* MgHf2Zr2N5 (Cm): DFT-PBEsol atomic volume 11 A^3/atom
* U2N2ICl (P4mm): SevenNet-l3i5 (machine-learned potential) atomic volume 23 A^3/atom
* Mn2AlO6 (P-31m): DFT-PBEsol atomic volume 9 A^3/atom
* Ti4Mo5 (I4/mmm): DFT-r2SCAN atomic volume 16 A^3/atom